First-principles data

r2SCAN run on OSU [P4/nmm], As_{S}, 1 in every 8 substituted (remark: doubtful) finished: density of states within about 0.4 eV of the Fermi energy = 0.665 states/eV per atom, near-EF spin polarization = 96.88 %